Simulation summary

Within PET-OMat-S (machine-learned potential), the (001) face of ordered Si0.5Sn0.5 (I213) (hydrogen-terminated film, 10.7 Å thick) is found to have a surface energy referenced to the bulk and molecular H2 of 0.036 J/m^2.
Within HSE06, the neutral aluminum vacancy (VAl) (site 1 of 3) in Al5Ti2 (P-1) (Al-rich environment, 28 atoms per supercell) (remark: doubtful: it includes the strain energy of another functional's geometry) is found to have a formation energy E_f of 1.86 eV.